Computed values

crystal; system; method; remark; net Rh deposition per ALD cycle at 100 °C [atoms/nm²]
thermal ALD Rh on Rh(111), pulse sequence RhCl3 → 1,3-cyclohexadiene; doses: 10 Pa for 2 s then 100 Pa for 10 s, with 5 s purges, chd: 1,3-cyclohexadiene; a mean-field microkinetic model on RPBE//rev-vdW-DF2 (worse than guessing on published processes); "this model missed its lab check; no growth of Rh; that may be false, as this functional puts deposition too far uphill"; 0.0095